compound & space group & measured & theory & result \\
\hline
CdZn$_{2}$Te$_{3}$ & Cc, #9 & - & SevenNet-l3i5+D3(BJ) (machine-learned potential) & shear modulus (VRH average) 15.65 GPa; isotropic Young's modulus in the Voigt–Reuss–Hill (VRH) scheme 42.17 GPa; polycrystalline Poisson's ratio ν (Hill average) 0.348; polycrystalline P-wave velocity 3.423 km/s; transverse elastic wave velocity in the polycrystal 1.654 km/s; Debye temperature from elastic wave velocities 177.6 K \\
Ge & Pbam, #55 & Ge (diamond, Fd-3m): thermal conductivity = 0.6 W/(cm K) (300 K) & r²SCAN & wavenumber of the lowest-lying optical phonon at the Brillouin zone centre (negative if imaginary) 53.64 cm-1; directionally averaged lattice thermal conductivity κ$_{L}$ at 300 K 23.58 W/(m K); lattice thermal conductivity (κ$_{xx}$ + κ$_{yy}$ + κ$_{zz}$)/3 at 300 K with one isotope per element 25.43 W/(m K) \\